{"compound": "Ba3AsN", "space_group": "P63/mmc", "method": "r2SCAN+rVV10", "V/N [Å3/atom]": 30}